First-principles data

Ba<sub>x</sub>Pb<sub>1−x</sub>HfO<sub>3</sub> (x = 0.5)/LaSc<sub>x</sub>In<sub>1−x</sub>O<sub>3</sub> (x = 0.5) heterojunction grown on Ca<sub>0.5</sub>Pb<sub>0.5</sub>ZrO<sub>3</sub>(001) by a dielectric-dependent hybrid + spin-orbit coupling → VBO (first layer − the second layer) 0.312 eV, calculated energy gap of the first layer 4.043 eV, calculated energy gap of the second layer 6.402 eV
In<sub>x</sub>Al<sub>1−x</sub>N (x = 0.125)/Al<sub>x</sub>Ga<sub>1−x</sub>N (x = 0.9375) heterojunction grown on AlN(0001) by HSE06 + spin-orbit coupling → CBO (second layer − the first layer) 0.730 eV, calculated energy gap of the first layer 4.462 eV, calculated energy gap of the second layer 5.474 eV
LaC<sub>2</sub> on a GaN (0001) substrate by r²SCAN with HSE06 band edges (remark: this method failed its lab check) → n-type SBH 0.82 eV, p-type SBH 2.34 eV
Sc<sub>2</sub>Sb on a c-BN (001) substrate by r²SCAN with HSE06 band edges (remark: this method failed its lab check) → n-type SBH 3.13 eV, p-type SBH 2.65 eV
Ga in place of Si at the interface of C49-TiSi2(021) on Si(110), 1.19×10¹⁴ per cm² by HSE (remark: an idealized interface; the same calculation in r2SCAN failed its lab check) → n-type Schottky barrier height 0.69 eV, SBH for holes 0.46 eV
tetragonal AgGaSe<sub>2</sub> (103) deposited on tetragonal CuInSe<sub>2</sub> (103), lattice match 2 by r²SCAN+rVV10 with HSE06 band edges (remark: not checked against measurements) → VBO (film − the substrate) -0.32 eV, CBO (film − the substrate) 0.32 eV
AuIr/a-HfO<sub>2</sub> interface by r²SCAN with HSE06 band edges (remark: a learned potential made the glass; doubtful) → p-type SBH 3.163 eV
R-3m Ba2NF(10-14) on Fm-3m SrO(100) by r²SCAN+rVV10 → ideal work of separation (W<sub>sep</sub>) 0.51 J m⁻², shortest interatomic distance across the interface 2.81 Å, interface dipole (ID) 0.33 eV
substitutional N on the Si site at the C54-TiSi<sub>2</sub>(010)/Si(001) interface, 1.35×10¹⁴/cm² by r²SCAN (remark: another sort of site lies lower; a nearly equal site gives another shift; an idealized interface; this method failed its lab check) → ΔSBH for electrons (doped − undoped) 0.26 eV
substitutional Te on the Ge site at the GaAs/Ge(110) interface, 1.46×10¹⁴/cm² by r²SCAN → substitutional impurity energy in the bulk of the germanium, referenced to the principal interfacial site 0.22 eV, energy to move the impurity from the main interface site to a lattice site in the fourth germanium atomic layer 0.21 eV, site energy when replacing a host atom in the second germanium atomic layer, with the main interface site taken as zero 0.20 eV, energy with respect to the main interfacial site when replacing Ge in the first atomic layer of germanium 0.00 eV
MgSe/Cd<sub>x</sub>Mg<sub>1−x</sub>S (x = 0.625) heterojunction grown on InP(001) by HSE06 + spin-orbit coupling → CBO (second layer − the first layer) -0.781 eV, VBO (first layer − the second layer) 0.017 eV, calculated energy gap of the first layer 3.524 eV, calculated energy gap of the second layer 2.760 eV
Mg<sub>2</sub>SiO<sub>4</sub> (100) with a TiN (001) overlayer by r²SCAN+rVV10 → interfacial distance 2.10 Å
MoN on an AlSb (001) substrate by r²SCAN with HSE06 band edges (remark: this method failed a lab check: a barrier's change between two contacts on one III–V crystal; this method failed a lab check: a barrier's change between two nitrides or other such compounds on Si or Ge) → n-type SBH 0.87 eV, p-type SBH 0.71 eV
cubic LaAlO<sub>3</sub> (110) on a monoclinic PbTi<sub>3</sub>O<sub>7</sub> (100) substrate by r²SCAN+rVV10 → ideal work of separation (W<sub>sep</sub>) 1.42 J m⁻², shortest interatomic distance across the interface 1.79 Å, interface dipole (ID) 1.45 eV
Pnma TiB(001) on R3m InSe(0001) by r²SCAN+rVV10 with HSE06 band edges (remark: this method failed a lab check: a barrier's change between two metals on one substrate) → n-type SBH 0.58 eV, p-type SBH 0.54 eV
brookite-type TiO<sub>2</sub> (001) with a Pd (111) overlayer by r²SCAN+rVV10 with HSE06 band edges → n-type SBH 1.17 eV [observed: Pd on TiO2: Schottky barrier for electrons 0.67 eV (initial value in air, before hydrogen exposure)]
hexagonal Ti<sub>3</sub>Al (0001) on a cubic Mg<sub>3</sub>NF<sub>3</sub> (100) substrate by r²SCAN+rVV10 → shortest interatomic distance across the interface 2.02 Å, interface dipole (ID) 1.93 eV
MgF<sub>2</sub> (101) with a Cr (110) overlayer by r²SCAN+rVV10 (remark: this method failed a lab check: a work of adhesion's change between two substrates) → separation work 0.79 J m⁻², metal–substrate work of adhesion W<sub>a</sub> (not exceeding 2σ_metal) 0.79 J m⁻², Young's contact angle 138 degrees
Er on a GaSb (110) substrate by r²SCAN with HSE06 band edges (remark: this method failed a lab check: a barrier's change between two contacts on one III–V crystal; this method failed a lab check: a barrier's change between two nitrides or other such compounds on Si or Ge; 4f levels left out) → n-type SBH 0.31 eV, p-type SBH 0.23 eV
cubic CrN (100) deposited on tetragonal AlGaAs<sub>2</sub> (100) [zincblende (110)] by r²SCAN+rVV10 with HSE06 band edges → VBO (film − the substrate) -0.71 eV, CBO (film − the substrate) -0.84 eV
tetragonal SrS<sub>2</sub> (112) on a rhombohedral Ba<sub>2</sub>BiSbO<sub>6</sub> (11-20) substrate by r²SCAN+rVV10 → ideal work of separation (W<sub>sep</sub>) 1.32 J m⁻², shortest interatomic distance across the interface 2.54 Å, interface dipole (ID) -0.15 eV
hexagonal CrSb (0001) on a tetragonal AgGaTe<sub>2</sub> (110) substrate by r²SCAN+rVV10 → shortest interatomic distance across the interface 2.52 Å, interface dipole (ID) -1.40 eV
W (110) [Im-3m] on a cubic AgI (110) substrate by r²SCAN+rVV10 → shortest interatomic distance across the interface 2.77 Å, interface dipole (ID) 0.70 eV
Aea2 Si2CN4(100) on Fm-3m Ir(111) by r²SCAN+rVV10 (remark: this method missed its lab check) → normal component of the film's electronic dielectric tensor 2.89